Calculated properties

α-Al2O3, hydrogen–zinc defect pair (H_i–Zn_Al), charge -1, spin 1/2, about C3 symmetry, nucleus: Al with 6 O at 1.85 to 1.98 Å, 3.68 Å from the atom with the most spin, mean of 3 alike by r²SCAN on HSE06 geometries (remark: this charge is never the stable one) => e²qQ/h of ²⁷Al 1.96 MHz, net spin within the atom's Voronoi cell 0.002 electrons
wurtzite AlN [P63mc], S on N's site, charge 0, spin 1/2, about Cs symmetry, nucleus: Al with 4 N at 1.90 to 1.93 Å, 2.66 Å from the atom with the most spin, mean of 2 alike by HSE06 => e²qQ/h of ²⁷Al 2.04 MHz, electric field gradient asymmetry parameter 0.49, net spin within the atom's Voronoi cell 0.117 electrons, s-orbital spin population in the atom's PAW sphere 0.002 electrons, site-projected net spin of p character (PAW sphere) 0.017 electrons, integrated d spin density inside the atomic PAW sphere 0.015 electrons
Si2N2O [Cmc21], Al on Si's site next to B on Si's site, charge -1, spin 1/2, about C1 symmetry, nucleus: Al with 1 O at 1.71 Å and 3 N at 1.80 to 1.90 Å, part of the defect, 1.9 Å from the atom with the most spin by DD-PBE0 on HSE06 geometries (remark: the sign means little, as η is near 1) => e²qQ/h of ²⁷Al 5.71 MHz
anatase TiO2 [I4_1/amd, no. 141], fluorine–aluminum defect pair (F_O–Al_Ti), charge +1, spin 1/2, about C1 symmetry, nucleus: Al with 5 O at 1.84 to 1.94 Å and 1 F at 1.90 Å, part of the defect, 1.94 Å from the atom with the most spin by DD-PBE0 on HSE06 geometries (remark: a lower, rearranged state exists; the sign means little, as η is near 1) => e²qQ/h of ²⁷Al -3.32 MHz
argutite (GeO2), vacancy–aluminum defect pair (Va_O–Al_Ge), charge 0, spin 1/2, about C2v symmetry, nucleus: Al with 5 O at 1.77 to 1.86 Å, part of the defect, 3.72 Å from the atom with the most spin by PBEsol on HSE06 geometries (remark: this charge is never the stable one) => e²qQ/h of ²⁷Al 5.63 MHz, net spin within the atom's Voronoi cell 0.030 electrons
hexagonal La2O3 [P-3m1], Al on La's site next to Al on La's site, charge +1, spin 1/2, about C1 symmetry, nucleus: Al with 4 O at 1.77 to 1.85 Å and 1 Al at 2.65 Å, part of the defect, 3.35 Å from the atom with the most spin by r²SCAN on HSE06 geometries => e²qQ/h of ²⁷Al 11.1 MHz, net spin within the atom's Voronoi cell -0.003 electrons